When scandium on an aluminum site at an antiphase domain boundary lying on (110) in RuAl in Pm-3m, cubic (shift vector 1/2[1-11], laterally offset from the ideal fault structure) is calculated with r²SCAN (remark: not checked against measurements), the ΔE_seg (site adjacent to the fault plane, nearest position, negative = segregation favored) is -0.366 eV.

When SiMe2(OMe)2 adsorbed on hydroxylated α-Al2O3(0001), with 15.3 bridging OH per nm² (intact molecule, surface coverage 0.73 nm^-2) is calculated with r2SCAN+rVV10, the surface preparation energy (distortion to the adsorption geometry) is 0.05 eV, the ΔE_def of the adsorbate is 0.10 eV, the interaction energy between the deformed adsorbate and the deformed surface is -0.94 eV and the E_ads,nl (nonlocal dispersion part of the adsorption energy) is -0.40 eV.